Within AM05, HfO2 (Pca21) (remark: doubtful: it includes the strain energy of another functional's geometry) is found to have a ΔHf of -3.57 eV per atom. Measurements on HfO2 (phase not stated) find a formation enthalpy of -271.5 kcal/mol, or -3.924 eV/atom (298 K).